DFT results

## KGaSe2 (space group C2/c), +0.8% biaxial strain in the (001) plane
PET-OMAD-S (machine-learned potential) results
cell volume per atom: 29 Å^3/atom

## trigonal HgS2Te2Zn3 (space group P3m1)
MACE-MPA-0 (machine-learned potential) results
cell volume per atom: 26 Å^3/atom

## tetragonal HfO4Ti (space group I4_1md)
PET-OMat-S+D3(BJ) (machine-learned potential) results
cell volume per atom: 12 Å^3/atom

## tetragonal AgBa2CuF2Te2 (space group P-4m2), at 4 GPa
DFT-LDA results
cell volume per atom: 21 Å^3/atom

## TlInH2S2 (space group P-1)
r2SCAN+D3(BJ) results
cell volume per atom: 23 Å^3/atom

## MoPt (space group P-6m2)
DFT (PBEsol) results
cell volume per atom: 15 Å^3/atom

## rhombohedral BeHgS4Zn2 (space group R3m)
B3LYP results
cell volume per atom: 21 Å^3/atom

## tetragonal La2MgY (space group P4mm), +1.6% biaxial strain in the (001) plane
DFT (PBEsol) results
cell volume per atom: 31 Å^3/atom